Calculations on tungsten molybdenum carbide (WMoC2) (Pmm2, orthorhombic) with PBEsol yield an energy of formation of -0.24 eV per atom. Calculations on Ti2GeAsTe2 (P-4m2) (on the lattice of Ti2SiAsTe2) with r2SCAN+D3(BJ) (remark: without LO-TO splitting) yield a top optical phonon of 313 cm⁻¹. Calculations on the Ti-Cu-Zn compound TiCu2Zn (F-43m, cubic) with SevenNet-0 (machine-learned potential) yield an energy of formation of -0.12 eV per atom. Calculations on InGa6P7 (R3m) (+1% biaxial strain in the (0001) plane) with MACE-MPA-0 (machine-learned potential) (remark: without LO-TO splitting) yield a top optical phonon of 361 cm⁻¹. Calculations on the W-Pt-Hg compound WPtHg (P4/nmm, tetragonal) with HSE06 yield a theoretical band gap of 0.00 eV. With rev-vdW-DF2, we obtain for SnGeS4 (P21, monoclinic) a volume of 26.5 Å³ per atom. With SOGGA, we obtain for cobalt monotelluride (CoTe) (P63/mmc, hexagonal) a volume of 16.4 Å³ per atom. With rVV10, we obtain for indium gallium sulfide (InGaS3) (P21/m, monoclinic) (lattice fixed to that of InGaSe3) a lowest optical phonon at the zone centre (negative if imaginary) of 16.79 cm⁻¹.